First-principles data

Formula & Symmetry & Case & Theory & Remark & Work function Φ [eV] \\
\hline
BaCa2Mg (110) & P4/mmm, No. 123 & slab thickness = 8.3 Å & WC & - & 2.52 \\
Ca2BiAs & P4/mmm & (110) surface, 5.0 Å film & HSE06 & - & 3.74 \\
Nb6Ni7 & - & (10-11) film, about 8 Å thick, with Ta for the outermost Nb & HSE06 & - & 4.26 \\
NpNi2Ge2 (100) & I4/mmm, No. 139 & slab thickness = 4.0 Å & rVV10 & not the ground state & 4.55 \\
Ca4PdIn (001) & C2/c, No. 15 & slab thickness = 11.2 Å & vdW-DF2 & - & 2.11 \\
Fe3Co2 (001) & I4/mmm, No. 139 & slab thickness = 21.1 Å & r2SCAN & - & 3.85 \\
Ca2Mg5Y (100) & I4/mmm, No. 139 & slab thickness = 10.7 Å & LDA & - & 3.42 \\
W2SeTe3 & - & chlorine substitutional on tellurium (site 1 of 3) in a sheet, 1 out of 18 & LDA & doubtful & 3.53 \\